Simulation summary

α-quartz SiO₂, pair made of carbon on the oxygen site and a sodium interstitial defect (C_O–Naᵢ), most favourable atomic arrangement for each defect charge by DD-r2SCAN (remark: the supercell may bias an open shell's anisotropy; not checked against measurements) → lowest principal value of the elastic dipole (positive if it expands the crystal) (charge 0) 1.8 eV, middle principal value of the elastic dipole (positive if it expands the crystal) (charge 0) 4.7 eV, highest principal value of the elastic dipole (positive if it expands the crystal) (charge 0) 9.7 eV
monoclinic HfO2 (P21/c), S on O's site next to Sr on Hf's site, in its lowest form at each charge by HSE (remark: not checked against measurements) → lowest principal value of the elastic dipole (positive if it expands the crystal) (charge +2, Fermi level at the valence band top) 17.6 eV, middle principal value of the elastic dipole (positive if it expands the crystal) (charge +2, Fermi level at the valence band top) 26.5 eV, highest principal value of the elastic dipole (positive if it expands the crystal) (charge +2, Fermi level at the valence band top) 30.7 eV
4H-SiC, pair made of aluminum on the silicon site and beryllium on the silicon site (Al_Si–Be_Si), most favourable atomic arrangement for each defect charge by DD-r2SCAN (remark: the spin is unsure; not checked against measurements) → lowest principal value of the elastic dipole (positive if it expands the crystal) (charge 0) 0.0 eV, middle principal value of the elastic dipole (positive if it expands the crystal) (charge 0) 6.8 eV, highest principal value of the elastic dipole (positive if it expands the crystal) (charge 0) 8.1 eV
GaN, pair made of magnesium on the gallium site and sulfur on the nitrogen site (Mg_Ga–S_N), most favourable atomic arrangement for each defect charge by r²SCAN (remark: not checked against measurements) → lowest principal value of the elastic dipole (positive if it expands the crystal) (charge 0) 14.7 eV, middle principal value of the elastic dipole (positive if it expands the crystal) (charge 0) 19.0 eV, highest principal value of the elastic dipole (positive if it expands the crystal) (charge 0) 19.0 eV